First-principles data

compound, system, functional, remark, "stable defect charge at EF − EV = 0, with EV that of GaN [e]", stable charge q at the GaN conduction-band edge Fermi level position [e]
V_N–F complex near the Si3N4/polar GaN interface, "interface 1, GaN (0001) (Ga face)/amorphous Si3N4, d = 1.5 Å into the Si3N4", HISS, one site in one model; shallow levels aren't counted; the defect moves or rebonds away from this site, 2, 0.00